Compound; Symmetry; Case; Theory; Remark; Lowest resonant phonon-scattering frequency, sharp or broad, from the scattering phase shifts [THz]
c-BN; -; substitutional copper impurity at the boron site, -1 charge state with 1 unpaired e⁻; r2SCAN + T-matrix; "not checked against measurements; the defect's scattering is probably a little low; a charged defect's resonance can depend on the cell's size; leaves out scattering by the defect's spin or reorientation; rough, as its electronic state depends on the k-points; the force constants are rough"; 4.9
α-Al2O3; R-3c, #167; iron at an interstitial site, q = +2; HSE06 (partly with r2SCAN force constants) + T-matrix; "not checked against measurements; the defect's scattering is probably a little low; a charged defect's resonance can depend on the cell's size"; 7.3
4H-SiC; P63mc; Nb on Si's site, 4H polytype, quasi-cubic (k) Si site, neutral, 1 unpaired electron; HSE06 (partly with r2SCAN force constants) + T-matrix; "not checked against measurements; leaves out scattering by the defect's spin or reorientation; rough, as its electronic state depends on the k-points; the force constants are rough"; 2.4
wurtzite ZnO; P63mc; vacancy on O's site, charge +2; HSE06 (partly with r2SCAN force constants) + T-matrix; "not checked against measurements; the defect's scattering is probably a little low; a charged defect's resonance can depend on the cell's size; a lower structure may have been missed; this charge state may not be the stable one"; 2.3